Calculated properties

Formula	Symmetry	System	Method	Remark	Result
Mg2Pd3Sn3	P63/mcm	-	SevenNet-0 (machine-learned potential)	-	ΔE_f -0.53 eV atom⁻¹
Cr₃C₂	No. 63	point defect Ti(Cr) (site 2 of 2), on 1 of 18 sublattice sites	PBEsol	-	density of states within about 0.4 eV of the Fermi energy 0.738 states/eV per atom
BaSrAl₄O₈	No. 44	-	RS-DDH	-	calculated width of the largest electronic gap close to E_F 7.695 eV; calculated occupied-unoccupied gap 7.695 eV
MgC₂	No. 136	-	LDA	-	calculated width of the largest electronic gap close to E_F 2.245 eV; calculated occupied-unoccupied gap 2.245 eV
HfTi₂MoN₄(112̄0) surface	No. 164	t_film = 5.9 Å	PBEsol	-	calculated energy gap 0.00 eV
LaZn2GaGe	Imm2	(100) surface, 8.5 Å film	HSE06	-	WF 3.97 eV
Ba₂TbNbO₆	No. 87	-	TASK	-	maximum local spin moment 5.812 μ_B
HfTiPt₂Se₈	No. 10	neutral point defect V(Pt) (site 1 of 2), 24-atom supercell, elemental reference states	MS-B86bl	doubtful: it includes the strain energy of another functional's geometry	formation energy E_f 3.33 eV
HfZrTi2N4	P4mm	(110) surface, 6.6 Å film	HSE06	doubtful: it includes the strain energy of another functional's geometry	surface energy 1.33 J/m²
Co₃CuAl₄	No. 123	neutral point defect V(Co) (site 2 of 2), 32 atoms per supercell	HSE06	-	density of states within about 0.4 eV of the Fermi energy 0.230 states/eV per atom
InBiO₂	-	(101̄0)-oriented slab, thickness ≈ 9 Å, indices referred to the ordered cell, Sb substituted for the outermost Bi	HSE06	doubtful	density of states within about 0.2 eV of the Fermi energy 0.139 states/eV per atom
SrPd₂As₂P₂	No. 71	-	r2SCAN+SOC	-	density of states within about 0.4 eV of the Fermi energy 0.259 states/eV per atom